First-principles data

Compound, System, Functional, Remark, ¹⁷O NMR quadrupolar coupling parameter C_Q [MHz]
amorphous InGaZnO4 of low density (4.75 g/cm³), "O atom (bonded to 3 Ga; 2.63 Å from the defect) at an O vacancy holding one H (charge -1; as H on metal; the missing O was bonded to 2 In and 1 Ga; nearest metals Ga at 1.8 Å, In at 2.2 Å, Zn at 2.7 Å, Ga at 3.0 Å and In at 3.2 Å)", HSE06 on r2SCAN geometries, "such values missed their lab check; a learned potential made the glass; it may ionize in a larger cell; metals trap two of the electrons, and in HSE06 such forms are almost never as stable as charge +1", 6.12